Computed values

Compound, Space group, System, Theory, Remark, Result
wurtzite GaN, -, "Al_Ga–F_N center, charge state +2", DFT (r2SCAN), such values missed their lab check, initial-state N 1s binding-energy shift from the perfect crystal (mean over 3 atoms 2.3 Å from the defect's centre) 0.58 eV; initial-state N 1s binding-energy shift from the perfect crystal (one atom 3.1 Å from the defect's centre) 0.92 eV; initial-state N 1s binding-energy shift from the perfect crystal (mean over 2 atoms 3.4 Å from the defect's centre) 0.97 eV; initial-state N 1s binding-energy shift from the perfect crystal (one atom 3.9 Å from the defect's centre) 0.96 eV; initial-state N 1s binding-energy shift from the perfect crystal (mean over 2 atoms 4.2 Å from the defect's centre) 0.99 eV
wurtzite AlN, P63mc, "S on N's site next to a vacancy of Al, charge -2", DFT (r2SCAN), such values missed their lab check, initial-state N 1s binding-energy shift from the perfect crystal (mean over 2 atoms 2.5 Å from the defect's centre) -2.55 eV; initial-state N 1s binding-energy shift from the perfect crystal (one atom 2.7 Å from the defect's centre) -2.13 eV; initial-state N 1s binding-energy shift from the perfect crystal (one atom 3.0 Å from the defect's centre) -0.99 eV